Computed values

crystal & system & theory & remark & result \\
\hline
adsorbed CH3C(CH3)O on Ni(111) & - & detailed balance with unit sticking on rev-vdW-DF2 & this method missed its lab check on binding energies & log10 of the thermal desorption rate constant k_des in s⁻¹ at 200 °C 10.3; log10 of the thermal desorption rate constant k_des in s⁻¹ at 300 °C 11.7; log10 of the thermal desorption rate constant k_des in s⁻¹ at 400 °C 12.6 \\
gas-phase dissociation GeMe3(O2CH)⁻ (in loosely held pieces) → GeMe3 + O2CH⁻ & - & ωB97M-V//ωB97X-D3(BJ) & not checked against measurements; the ion is at best metastable & dissociation energy at 0 K 0.52 eV \\
NbI5(a) + H(a) → NbI4(a) + HI(a) on NbSi2(10-12) (Si-terminated) & - & rev-vdW-DF2 & further bonds break past the saddle & breaking Nb-I bond distance at the TS 3.67 Å; I-H separation at the saddle point for the nascent bond 1.71 Å; ν_imag of the transition state (magnitude, slab frozen) 45 1/cm; q_Bader(ads) at the TS -0.49 e; ZPVE correction to the forward barrier height -0.06 eV \\
amorphous TiO2 with 4.1 OH/nm² & reaction [C5H13O2Si]* + Ru(tmm)(CO)3 → [C5H13O2Si]Ru(tmm)(CO)2* + CO (Ru(tmm)(CO)3 = tricarbonyl(trimethylenemethane)ruthenium) at a full inhibitor layer of trimethoxy(propyl)silane (bound by Si(nPr)(OMe)3 + H* → SiC5H13O2* + CH4O; 2.0 per nm²), slab cell with a surface area of 1.46 nm² & optB88-vdW//r2SCAN+rVV10 & not checked against measurements; one patch of a glass that a learned potential made & ΔE_rxn (separated reactants → adsorbed products) 0.44 eV; energy of the separated products relative to the separated reactants 0.71 eV \\